DFT results

r2SCAN predicts that IrCo₃Si₄ (R3, no. 146) has a bulk modulus B0 of 249 GPa. PBE+U predicts that Rb₂KFe₂O₄ (Cmcm, no. 63) has a mean atomic volume of 20 Å3/atom. PW91 gives In2Al3Bi5 (R3m) a mean atomic volume of 36 Å3/atom. PET-MAD-S 1.6 (machine-learned potential) predicts that InB₂AsSb₂ (I4̄m2, no. 119) (remark: without LO-TO splitting) has a highest phonon wavenumber at q = 0 (without LO–TO splitting) of 646 cm⁻¹. r2SCAN gives lanthanum orthotantalate (LaTaO₄) (P4̄m2, no. 115) a computed band-gap energy of 2.4 eV. HSE06 gives YAl₅N₆ (P3̄m1, no. 164) a computed minimum direct band gap of 2.273 eV. HSE06 gives rubidium hexafluoronickelate(IV) (Rb₂NiF₆) (Fm3̄m, no. 225) a computed minimum direct band gap of 4.419 eV. GLLB-SC predicts that Mg₃Cd₃Zn₂S₈ (C2/m, no. 12) (at 6 GPa) (remark: doubtful) has an average electron effective mass of 0.31 m0. PBE gives a sheet of SnGeBi4Te8 (+3% uniaxial strain in its plane, at right angles to a shortest lattice vector) a cell parameter a of 4.386 Å, a b-axis lattice constant of 7.893 Å, a mean nearest-neighbour (NN) spacing of 3.079 Å, a geometric thickness (center to center of the outermost atoms) of 11.08 Å, a min. Bi–1NN distance of 3.068 Å and a first-shell Bi bond distance (max.) of 3.375 Å. PBE+U gives Pb₂SnZr₃O₉ (P3̄m1, no. 164) an average electron effective mass of 0.31 m0. PBEsol gives inverse perovskite barium lithium fluoride (shear strain of +4.5% between the [110] and [001] directions) a strain energy of 3.853 meV atom⁻¹ and a shear stress of 2.216 GPa. HSE06 gives K₅CuSe₃ (P6̄2m, no. 189) (lattice fixed to that of K₅NaSe₃) a computed minimum direct band gap of 1.630 eV. PBEsol gives a nanosheet of YLuCl₆ (biaxial strain ε∥ = +1.5%) an electron affinity of 3.1 eV. PBE gives hafnium(IV) telluride (HfTe₂) (P3̄m1, no. 164) a DOS within ~0.2 eV of EF of 0.299 states/eV per atom. MACE-MPA-0 (machine-learned potential) gives Hf₂CN (R3̄m, no. 166) ((0001) biaxial strain, ε = -0.5%) a mean atomic volume of 12 Å3/atom. PBEsol gives TiZn (Pm3̄m, no. 221) (lattice fixed to that of MnZn) (remark: doubtful) an isotropic shear modulus μ (Hill approximation) of 84.58 GPa, a Young's modulus (Voigt–Reuss–Hill average) of 228.1 GPa, an elastic stiffness coefficient c11 of 290.7 GPa and a VRH Poisson's ratio of 0.348.